DFT results

Crystal & Space group & Functional & Remark & Net magnetic moment [μB/atom] \\
\hline
Ti$_2$RuO & C2/m, No. 12 & r²SCAN & - & 0.00 \\
Si$_3$O$_4$ & C222, No. 21 & r²SCAN & - & 0.00 \\
Ti$_2$GaGe$_2$ & P4/mbm, No. 127 & r²SCAN & the magnetic order is undecided & 0.18 \\
ordered RhAs$_{0.8}$P$_{0.2}$ & P2$_1$/c, No. 14 & r2SCAN+rVV10 & - & 0.00 \\
Ti3Ta4W3B8C4N2 & P-6m2 & r²SCAN & - & 0.00 \\
CaFeSi & P-6m2 & r²SCAN & - & 0.00 \\
Sc$_5$Pt$_2$Bi & Cmcm, No. 63 & r²SCAN & - & 0.00 \\
NbV$_2$O$_6$ & P-1, No. 2 & r2SCAN+U & the magnetic order is undecided & 0.33 \\
Mn$_2$SiN & P6$_3$/mmc, No. 194 & r²SCAN & - & 0.00 \\
ZnSnSe$_2$ & P2$_1$/m, No. 11 & r2SCAN+rVV10 & - & 0.00 \\
rhombohedral Bi2Te3 & R-3m & optB86b-vdW & - & 0.00 \\
LaRuSiO$_5$ & C2/c, No. 15 & r²SCAN & - & 0.00 \\
Zn$_3$MoO$_6$ & Pa-3, No. 205 & r²SCAN & - & 0.00 \\
BaMnCrO$_6$ & P2$_1$/m, No. 11 & r2SCAN+U & - & 0.00 \\
YMg3N3 & R-3m & r²SCAN & - & 0.00 \\
InTaF$_3$ & P2$_1$/c, No. 14 & r²SCAN & - & 0.00 \\
LiTaCo$_2$B$_8$ & Amm2, No. 38 & r²SCAN & - & 0.00 \\
ScFe & P2$_1$/m, No. 11 & r²SCAN & the magnetic order is undecided & 0.73 \\
Zn$_4$BeO$_5$ & P2$_1$/c, No. 14 & r²SCAN & - & 0.00 \\
Ti$_3$Nb$_2$Sb & P3c1, No. 158 & r²SCAN & - & 0.00 \\
V$_2$MoSe$_6$ & P3m1, No. 156 & r2SCAN+rVV10 & the magnetic order is undecided & 0.00 \\
In$_2$NbO$_5$ & Cmm2, No. 35 & r²SCAN & - & 0.00 \\
Ca2SiS4 & Pnma & r2SCANh & - & 0.00 \\
FeSiN$_2$ & Pna2$_1$, No. 33 & r²SCAN & - & 0.00 \\
W$_2$Te$_3$ & P-31c, No. 163 & r2SCAN+rVV10 & - & 0.00 \\
CaFe$_2$TeO$_6$ & Cmc2$_1$, No. 36 & r2SCAN+U & - & 0.00 \\
GeMoSe$_5$ & Immm, No. 71 & r2SCAN+rVV10 & - & 0.00 \\
Ni2ZnB2 & No. 65 & r²SCAN & - & 0.00 \\
InVO$_4$ & Pnc2, No. 30 & r²SCAN & - & 0.00 \\
AgIr$_2$O$_5$ & Pmma, No. 51 & r²SCAN & the magnetic order is undecided & 0.03 \\
LiV2Mn6Ru16Al6Si & Fm-3m & r²SCAN & - & 0.00 \\
CrNbF$_6$ & I4/mmm, No. 139 & r2SCAN+U & - & 0.00 \\